First-principles data

[MACE-MPA-0 (machine-learned potential)] TaVCrRu (P4mm): shear modulus (Hill average) = 106.9 GPa, Young's modulus (Hill average) = 281.1 GPa, elastic constant C11 = 440.9 GPa, elastic constant C12 = 155.4 GPa, elastic constant C13 = 163.9 GPa, elastic constant C33 = 420.1 GPa